We ran r2SCAN + T-matrix and Boltzmann transport on V_O in monoclinic hafnium dioxide in P2_1/c (fourfold-coordinated O site, neutral, directionally averaged) (remark: this method missed its lab check; the host's anharmonic force constants fit less well than usual; a lower structure may have been missed; this charge state may not be the stable one) and found that its threshold defect concentration (lowering the lattice thermal conductivity at 300 K by 10%) is 1.9e+20 cm⁻³. We ran PBEsol (partly with r2SCAN force constants) + T-matrix and Boltzmann transport on Pt_Ge in zincblende Ge0.5Si0.5 (ordered structure, neutral charge state) (remark: the same calculation in r2SCAN missed its lab check; rough, as its electronic state depends on the k-points; the real, disordered material conducts heat much less well; rough, as an atom is too loosely held to be harmonic; the force constants are rough) and found that its threshold defect concentration (lowering the lattice thermal conductivity at 300 K by 10%) is 4.6e+17 cm⁻³ and its threshold defect concentration (lowering the lattice thermal conductivity at 300 K by 50%) is 1.1e+19 cm⁻³.